Simulation summary

When a surface Hf atom (bonded to 3 O and 3 F, and to C of the adsorbate; 2.7 Å below the adsorbate-free surface's top heavy atom) beside intact adsorbed CO on amorphous HfO2 with 6.7 F per nm² (coverage 0.84 per nm²) is calculated with HSE06 ΔSCF on r2SCAN+rVV10 geometries (remark: its lab check passed, but had no case like this; one small patch, and a learned potential made the glass; the surface is metastable, as it has a lower form; less sure for a transition metal in a compound), the ΔBE(Hf 4f7/2) vs. the substrate peak is 0.82 eV.